Within DFT (r2SCAN), an In atom (bonded to 5 O at 2.11 to 2.25 Å) in reduced-density amorphous InGaZnO4 (ρ = 5.24 g cm⁻³) (defect-free quenched configuration #2) (remark: such values missed their lab check, which had only other elements; a learned potential made the glass; the sign means little, as η is near 1) is found to have a QCC C_Q for In-115 of 233 MHz and an electric-field-gradient (EFG) asymmetry η of 0.90.